DFT results

compound & system & theory & remark & d33,f piezo coefficient of a clamped thin film (c-axis direction) [pm/V] \\
\hline
Hf$_{0.5}$Zr$_{0.5}$O$_2$:(Sc,P) in the polar Pca2₁ phase, on 6.25% and 6.25% of cation sites respectively & 0 GPa, Hf$_{14}$Zr$_{14}$Sc$_2$P$_2$O$_{64}$ quasirandom supercell, single configuration, single domain, 1-axis on the long axis, 3-axis on the polarization vector as defined from cubic fluorite & PBEsol & not checked against measurements; linear only in small strains; functionals disagree widely & -1.18 \\